Computed values

HSEsol run on NbO5W [P-1] finished: average volume per atom = 11.7 Å³/atom
DFT (r2SCAN) run on CaO2 [I4/mmm] finished: magnetic moment = 0.00 Bohr magnetons per atom
r2SCAN+rVV10 run on NiPt2Te2 [C2/c] finished: average volume per atom = 18.3 Å³/atom
hybrid DFT (HSE06) run on GaO3Si [I4_1/a] finished: theoretical VBM–CBM gap = 4.40 eV
band alignment in G0W0 (on r2SCAN's bands) run on tetragonal BaF4Sn (001) surface finished: G0W0 ionization potential = 7.68 eV, G0W0 electron affinity = 1.64 eV
DFT (r2SCAN) run on Nb3S6V [P6_322] finished: heat of formation = -1.41 eV atom⁻¹
DFT (r2SCAN) run on NdCoSi2 [Cmcm] (remark: 4f moments left out) finished: magnetic moment = 0.00 Bohr magnetons per atom
DFT (r2SCAN) run on fcc La finished: heat of formation = 0.01 eV atom⁻¹